First-principles data

When a sheet of α-TiCl3 [R-3] (1 layer) is calculated with rev-vdW-DF2, the net magnetization is 0.25 μB/atom.

We ran DFT-LDA on KCrOsO6 [P312] (remark: not the ground state) and found that its net magnetization is 0.26 μB/atom.

We ran HISS on a (001)-oriented surface of MnNi5Pt6 [P2/m] (6.5 Å thick film) (remark: doubtful: the cells may be in different spin or electronic states, so their differences needn't come from the stated change) and found that its net magnetization is 1.06 μB/atom.

When the (010) surface of LaNiO3 [C2/c] (8.2 Å film) is calculated with GGA-PBEsol, the net magnetization is 0.02 μB/atom.

When the (100) surface of Pu2Pd2In [P4/mbm] (11.1 Å film) is calculated with r2SCAN meta-GGA (remark: not the ground state), the net magnetization is 2.18 μB/atom.

We ran r2SCAN meta-GGA on a (11-20)-oriented surface of CoCu2Ni [R3m] (6.2 Å thick film) and found that its net magnetization is 0.66 μB/atom.

We ran HSE06 hybrid DFT on a (100)-oriented surface of AuMnZn2 [I-4m2] (6.0 Å thick film) and found that its net magnetization is 1.17 μB/atom.

When a (100)-oriented surface of Fe4GaZn [C2/m] (7.0 Å thick film) is calculated with HISS (remark: doubtful: the cells may differ in a second way, such as a distortion that only some of them made, so their differences needn't come from the stated change), the net magnetization is 1.88 μB/atom.

We ran r2SCAN meta-GGA on the (11-20) surface of V2CGe [R3m] (7.4 Å film) and found that its net magnetization is 0.22 μB/atom.

We ran GGA-PBEsol on Co2PdAu5Ni6 [C2] and found that its net magnetization is 0.47 μB/atom.

We ran GGA-PBEsol on AlFeMn [P4/nmm] and found that its net magnetization is 0.62 μB/atom.

When a 2D sheet of MoSe2Te2V [Pm] (3 monolayers) is calculated with r2SCAN meta-GGA, the net magnetization is 0.15 μB/atom.

We ran r²SCAN+rVV10 on MnRh2Ga [Fm-3m] and found that its net magnetization is 1.09 μB/atom.

We ran GGA-PBEsol on a (111)-oriented surface of Mn8N [Fm-3m] (4.1 Å thick film) (remark: doubtful) and found that its net magnetization is 0.35 μB/atom.

When CuTe8V4 [F-43m] is calculated with MS-PBEl, the net magnetization is 0.53 μB/atom.

We ran HSE12s on Co8Fe5Ni2Ru [Fmm2] and found that its net magnetization is 2.16 μB/atom.

We ran HSE06 hybrid DFT on a (110)-oriented surface of Ni4Pt [I4/m] (4.0 Å thick film) and found that its net magnetization is 0.85 μB/atom.

We ran r2SCAN meta-GGA on AlGa3InIrNd [Fmmm] (remark: not the ground state) and found that its net magnetization is 0.46 μB/atom.

When the (010) surface of CoMnS3 [P21/m] (6.5 Å film) is calculated with DFT-LDA (remark: doubtful), the net magnetization is 0.05 μB/atom.

When a (010)-oriented surface of C4CrHf2Ti [C2/m] (4.7 Å thick film) is calculated with GGA-PBEsol, the net magnetization is 0.00 μB/atom.

When GdRbTe4 [P4/nbm] is calculated with HSEsol, the net magnetization is 1.17 μB/atom.

We ran HSE06 hybrid DFT on a (110)-oriented surface of Mn3Nb2Ta [P4/mmm] (4.3 Å thick film) and found that its net magnetization is 0.89 μB/atom.

We ran BEEF-vdW on a (001)-oriented surface of O4TiV [Pmma] (9.4 Å thick film) and found that its net magnetization is 0.17 μB/atom.

We ran DFT-LDA on the (10-11) surface of MnGe [P6/mmm] (10.8 Å film) and found that its net magnetization is 1.27 μB/atom.